According to MACE-MPA-0 (machine-learned potential), Ni₃Ag₅Au₄In₄ (P4̄3m, cubic) has a ΔHf of -0.02 eV/atom.

At the vdW-DF3-opt1 level, Au₄Cu₂Zn₃ (C2/m, monoclinic) shows a ΔHf of -0.14 eV/atom.